Computed values

| formula | symmetry | system | theory | remark | result |
|---|---|---|---|---|---|
| amorphous In-Ga-Zn oxide (In:Ga:Zn = 1:4:1) | - | O atom (bonded to 3 Ga and 1 Zn; 3.29 Å from the defect) at interstitial H (charge +1; as a hydroxyl; nearest metals Ga at 2.3 Å, Zn at 2.4 Å, Zn at 2.4 Å, Ga at 2.7 Å and Ga at 3.0 Å) | r2SCAN | such values missed their lab check; a learned potential made the glass | C_Q (e²qQ/h) of ¹⁷O -2.59 MHz; EFG asymmetry parameter η 0.55 |
| Ru | P63/mmc | Si-O pair (Si on Ru's site and interstitial O), 96-site supercell | r2SCAN | - | Si–O separation in the most stable configuration found 1.67 Å |
| C on O's site near the interface of amorphous Al2O3 on amorphous InGaZnO4 | - | 6.9 Å into the amorphous InGaZnO4 from interface 1 | TASK | one site in one model; a metastable level in HSE06; includes a wider rearrangement of the stack; an unsure charge correction; the same calculation in HSE06 missed its lab check | (+5/+4) charge transition level above the VBM of amorphous InGaZnO4 1.09 eV |
| gaseous Si(CF3)Cl | - | name: chloro(trifluoromethyl)silicon | binary-encounter-Bethe (BEB) theory on G0W0 levels//ωB97X-D3(BJ) | not checked against measurements | k_iz (Maxwellian, T_e = 2 eV) 1.6e-16 m³/s; k_iz (Maxwellian, T_e = 3 eV) 1.5e-15 m³/s; k_iz (Maxwellian, T_e = 5 eV) 1.1e-14 m³/s; k_iz (Maxwellian, T_e = 10 eV) 6.5e-14 m³/s |
| NbN (niobium nitride) | P-6m2 | germanium interstitial migration | r2SCAN | - | QTAIM (Bader) net atomic charge of Ge at the saddle point -0.05 e; Ge magnetic moment at the saddle point 0 Bohr magnetons; relaxation volume at the saddle point 21.3 Å³; shortest Ge-N interatomic distance at the saddle point 1.74 Å; shortest Ge-Nb interatomic distance at the saddle point 2.24 Å |
| ordered inverse spinel zinc orthostannate | P4_122 | potassium on the tin site | r2SCAN | this charge state isn't settled | Bader charge of the K atom in charge state +2 0.84 e; Bader charge of the K atom in charge state +1 0.83 e; Bader charge of the K atom in charge state 0 0.82 e; Bader charge of the K atom in charge state -3 0.77 e |
| WC (tungsten carbide) | P-6m2 | vacancy-mediated migration of germanium, substitutional on the W site, paired with V_W | PBEsol on r2SCAN geometries | not checked against measurements | vacancy–solute binding energy, positive for attraction 0.64 eV |
| wurtzite AlN | P63mc | Hf on Al's site next to Zr on Al's site, charge 0, spin 1, about Cs symmetry, nucleus: Hf with 5 N at 2.05 to 2.88 Å, part of the defect, 2.84 Å from the atom with the most spin | r2SCAN on HSE06 geometries | hardly checked against measurements for such a metal; the ground state is unsure; the orbital term is left out, and may be large; the isotropic part lacks core polarization | isotropic component of the ¹⁷⁷Hf hyperfine tensor 18.9 MHz; ¹⁷⁷Hf anisotropic hyperfine parameter b (A∥ = a + 2b) -5.74 MHz |
| V2N (divanadium nitride) | P-31m | vacancy-mediated migration of chromium, on the V sublattice, in a pair with one V vacancy | RPBE on r2SCAN geometries | the same calculation in r2SCAN missed its lab check | Q at fixed vacancy concentration 2.29 eV |
| CH3F* on Si-terminated HfSi(210) (cell axes b < c < a) | - | - | detailed balance with unit sticking on r2SCAN+rVV10//rev-vdW-DF2 | the same calculation in rev-vdW-DF2 missed its lab check on binding energies | log10 k_des (s⁻¹) at 200 °C 7.9; log10 k_des (s⁻¹) at 300 °C 9.1; log10 k_des (s⁻¹) at 400 °C 9.9 |
| dangling bond of N3≡Ga• type near the SiO2 interface with both polar faces of GaN | - | 0.7 Å into the GaN from interface 1, the Ga face, (0001), of GaN against SiO2, total charge 0, reaction: Ga-H → bare Ga + H on a nearby anion | HSE06 | one path at one site in one model; not checked against measurements | reaction energy ΔE_r (E_FS − E_IS) 1.89 eV |
| Co-doped wurtzite ZnO with Co on 8.33% of cation sites | - | zero stress, single Zn44Co4O48 SQS, lowest-energy unconstrained switching path found, 48 f.u. reversed | HSE06 on r2SCAN+rVV10 geometries | a structure has almost no gap, so the k-mesh may be too coarse | calculated bandgap energy (at the transition state) 1.99 eV |
| amorphous multicomponent oxide with In, Ga and Zn cations in a mole ratio of 2:1:2 | - | Zn atom (bonded to 5 O; to 4 O without the defect; 2.71 Å from the defect) at an O vacancy holding one H (charge -1; as H on metal; the missing O was bonded to 2 In and 2 Zn; nearest metals In at 2.0 Å, Zn at 2.0 Å, In at 2.1 Å, Zn at 2.3 Å and Ga at 3.4 Å) | r2SCAN | such values missed their lab check; a learned potential made the glass; it may ionize in a larger cell; metals trap two of the electrons, and in HSE06 such forms are almost never as stable as charge +1 | ⁶⁷Zn quadrupole coupling C_Q (eQV_zz/h) 11.4 MHz; EFG asymmetry parameter η 0.55 |
| amorphous InGaO_x (In/Ga = 3/1) | - | O atom (of a hydroxyl; neighbours Ga at 2.05 Å (which has 6 O), In at 2.15 Å (6 O); H at 0.973 Å; 0.97 Å from the defect) at interstitial H (charge +1; as a hydroxyl; nearest metals Ga at 2.2 Å, In at 2.6 Å, In at 3.0 Å, Ga at 3.1 Å and In at 3.2 Å), 1 eV smearing, energy calibration from the experimental ZnO peak position | LAK with a full core hole on r2SCAN geometries | such values missed their lab check; a learned potential made the glass | X-ray absorption onset E_onset at the O K edge (0.25 Mb criterion) 533.05 eV; O K-edge absorption centroid position in the 528–548 eV window 539.38 eV; oxygen K-edge absorption peak energy (1st of 4 peaks) 535.8 eV; position of the 2nd of 4 oxygen K-edge absorption peaks 541.7 eV; energy of the 3rd of 4 peaks in the O K-edge XAS spectrum 544.0 eV; O K-edge XAS peak position (4th of 4 peaks) 546.9 eV |
| gas-phase dissociative electron attachment e⁻ + Ru(CO)2(tBu-dad) → Ru(CO)2⁻ + tBu-dad | - | tBu-dad: 1,4-di-tert-butyl-1,4-diazabutadiene | ωB97M-V//ωB97X-D3(BJ) | not checked against measurements; a ground state's spin is unsure | minimum energy thermochemically required for the reaction at 0 K 1.58 eV |
| the gas-phase reaction Hf(MeCp)2(CH3)2 + Si(OH)(CH3)(OSiH3)2 → Hf(OSi(CH3)(OSiH3)2)(MeCp)2(CH3) + CH4 | - | second reactant: a molecular model of a silanol beside a methyl; surface modeled: a low-k organosilicate | ωB97X-D3(BJ) | - | reaction entropy change ΔS at 298 K and a pressure of 1 bar -73.0 J/(mol K); vibrational zero-point term in Δ_rH 3.4 kJ/mol |
| Ba-doped polar orthorhombic Hf0.5Zr0.5O2 (Pca2₁) with Ba on 3.12% of cation sites and charge-compensating vacancies on 1.56% of O sites | - | (001) epitaxial film, biaxial strain of +2%, alloy modelled by one Zr16Hf15BaO63 SQS, spatially uniform switching by oxygen transit through the metal planes, via Pbcm | PBEsol | not checked against measurements | transition-state energy for polarization switching, relative to the initial polar state 151.1 meV per formula unit; relative energy of the reversed state (initial state = 0, dopants not redistributed) 0.8 meV per formula unit; P_sp (half the switching charge along c) 67.4 μC/cm² |
| Si (silicon) | Fd-3m | interstitial Al at the perfect 60° dislocation, Burgers vector 1/2⟨110⟩, line along ⟨110⟩, glide plane (111), core structure: glide set, with a 5/7 ring and its core atoms paired along the line, one defect per 15.4 Å of line | HSE06 on r2SCAN geometries | not checked against measurements | most stable charge state at the dislocation core with the Fermi level at mid-gap 1 e; equilibrium charge state q in the bulk for E_F = E_VBM + E_g/2 1 e; charge transition level ε(+2/+1) in the bulk, relative to the VBM 0.22 eV |
| bare c(4×4)β-reconstructed AlAs(001) surface | - | neutral In atom on Al's site, slab model with a 1.28 nm² lateral cell | RPBE//r2SCAN+rVV10 | r2SCAN+rVV10 missed its lab check | segregation energy E(atomic layer 3) − E(atomic layer 9) -0.24 eV; segregation energy, atomic layer 9 → atomic layer 5 (negative values favor segregation) -0.05 eV; segregation energy from the ninth to the seventh atomic layer (negative if favourable) -0.04 eV |
| ZnTe (zinc telluride) | F-43m | complex formed by aluminum on the zinc site and aluminum on the zinc site, most favourable atomic arrangement for each defect charge | r2SCAN | not checked against measurements | Ω_rel at q = 0 8.4 Å³; (dE_f/dε_∥)_min over orientations, (001) biaxial strain, tension positive, q = 0 -36 meV/%; (dE_f/dε_∥)_max over orientations, (001) biaxial strain, tension positive, q = 0 0 meV/%; rate of change of the formation energy with uniaxial-stress tensile strain along [110], q = 0, lowest value over orientations -35 meV/%; highest slope of formation energy vs. tensile strain among defect orientations, uniaxial stress along [110], charge 0 8 meV/% |
| amorphous multicomponent oxide with In, Ga and Zn cations in a mole ratio of 1:1:2 | - | O atom (bonded to 1 In and 2 Zn; 2.79 Å from the defect) at interstitial H (charge -1; as H on metal; nearest metals Ga at 1.6 Å, In at 2.2 Å, Zn at 2.6 Å, Zn at 2.7 Å and Ga at 3.6 Å) | LAK on r2SCAN geometries | such values missed their lab check; a learned potential made the glass; usually not the lowest form at this charge; includes a lasting rearrangement of the glass | C_Q (e²qQ/h) of ¹⁷O 4.24 MHz |
| rutile SnO2 | P42/mnm | Ge on Sn's site, neutral | r2SCAN + T-matrix | not checked against measurements | first (lowest) phonon-scattering resonance frequency, from phase shifts, whether sharp or broad 4.2 THz |
| gaseous Zn(NEtMe) | - | name: (ethylmethylamido)zinc | binary-encounter-Bethe (BEB) theory on Hartree-Fock orbitals with an ωB97M-V threshold | this method missed its lab check | maximum total electron-impact ionization cross section 13.9 Å² |
| amorphous Ga-Zn oxide (Ga:Zn = 1:1) | - | O atom (bonded to 2 Ga and 2 Zn; 3.71 Å from the defect) at interstitial H (charge -1; as H on metal; nearest metals Ga at 1.6 Å, Zn at 2.2 Å, Ga at 2.5 Å, Zn at 2.9 Å and Zn at 3.0 Å) | HSE06 on r2SCAN geometries | such values missed their lab check; a learned potential made the glass; usually not the lowest form at this charge | C_Q (e²qQ/h) of ¹⁷O 3.62 MHz |
| a-Al2O3/a-Si3N4 interface with a nearby nitrogen vacancy | - | 5.2 Å from interface 2 in a-Si3N4, coordinated by 3 Si | HSE06 | one site in one model | net magnetic moment (spin only) in charge state -1 0.00 Bohr magnetons; shortest Si–Si internuclear distance across the vacancy with defect charge q = -1 2.33 Å |
| bare Ni(111) facet | - | reaction Ti(NMe2)4 → Ti(NMe2)3* + NMe2* (dissociative adsorption), slab model with a 0.83 nm² lateral cell | r2SCAN+rVV10 | - | zero-point vibrational contribution to ΔE_ads in the pre-reaction state 0.00 eV; ZPE correction to the reaction energy, separated reactants → product 0.01 eV |
| WS2 (tungsten disulfide) | - | S primary knock-on atom (PKA), 2H, 3-fold W-coordinated PKA, 150 atoms, T = 0 K, r2SCAN+rVV10 lattice constants, PKA direction [0.8 -1 0.2 -0.14] at 60° to a bond, impact parameter 1.4 Å on the S atom 2.8 Å ahead, one run, E_PKA = 14.3 eV | PBEsol on r2SCAN geometries | not checked against measurements | max. PE over trajectory frames (perfect lattice taken as zero) 10.79 eV |
| amorphous SiBCN with 8% H and one added Sr atom | - | charge state q = 0, arithmetic mean over cells | r2SCAN | not checked against measurements; the glass is a bond-switching model; the guest binds to a flaw of the glass in some cells | diffusion barrier for 10 Å of travel starting at the global-minimum site 2.54 eV |
| Si0.5Ge0.5(100) with OH bound to the Si and H bound to the Ge of every dimer, alternately on either side of the row | - | recoil ejection of H from the surface, hydrogen at a depth of 0.64 Å from the slab's highest atom, attached through 1 H–Ge bond, recoiling perpendicularly outward, 0 K, 1.22 nm² cell | PBEsol on r2SCAN geometries | not checked against measurements | neutral H removal energy at frozen geometry 3.15 eV |
| amorphous In-Zn oxide (In:Zn = 1:5) | - | O atom (bonded to 2 In and 2 Zn; 3.69 Å from the defect) at an O vacancy (charge 0; the missing O was bonded to 4 Zn; nearest metals Zn at 1.7 Å, Zn at 1.7 Å, Zn at 1.8 Å, Zn at 2.4 Å and Zn at 3.2 Å) | HSE06 on r2SCAN geometries | such values missed their lab check; a learned potential made the glass | C_Q (e²qQ/h) of ¹⁷O 2.84 MHz |
| parallel heterobilayer of CdCl2 on HfSe2 with AbC AbC stacking | - | sites labeled bottom to top, uppercase for anions and lowercase for cations, strained to the same lattice parameter | rev-vdW-DF2 with spin-orbit coupling | not checked against measurements | valence band edge E_v at the zone centre relative to the vacuum above the top surface -5.505 eV; layer-projected weight of the valence band maximum (VBM) on layer 1 from the bottom 100 %; layer-projected weight of the valence band maximum (VBM) on layer 2 from the bottom 0.00 %; energy of the conduction band bottom at M with the top-side vacuum level set to zero -5.093 eV; contribution of layer 1 from the bottom to the conduction band minimum 99 %; contribution of layer 2 from the bottom to the conduction band minimum 1 % |
| RhSi (rhodium silicide) | Pnma | vacancy-mediated migration of lithium, Si-substitutional, in a pair with V_Si, axes chosen so that c > a > b, rich limits at Δμ_i = 0 or zero vacancy formation energy, whichever is reached first, without other compounds | r2SCAN | this method missed its lab check; diffusion in real samples may be far faster | activation energy for diffusion including vacancy formation in the rhodium-rich limit 1.92 eV; activation energy for diffusion including vacancy formation in the silicon-rich limit 3.61 eV |